At the r2SCAN meta-GGA level, La11Ni4In9 (space group Cmmm, No. 65) shows a theoretical band gap of 0.00 eV.
According to r²SCAN shifted to the HSE06 gap, Cs3SrPu2O9 (space group Cm, No. 8) has a theoretical offset of the absorption onset above the band gap of 0.04 eV, a threshold energy for direct absorption of 10 per micrometer of 3.54 eV, a direct contribution to the absorption coefficient at 589 nm of 0.00 per μm and an ideal solar cell efficiency for a 0.5 μm thick absorber with direct absorption only of 12.5 %.
At the r2SCAN meta-GGA level, Ti6Co5 (space group Cmmm, No. 65) shows a spontaneous magnetization of 0.18 T and a spin polarisation P(E_F) of 44 %.
According to r2SCAN meta-GGA, TiMoSn (space group I4/mmm, No. 139) has a volume dependence of the magnetic moment, ∂ln m/∂ln V of 4.96 and a bulk modulus under hydrostatic loading of 126 GPa.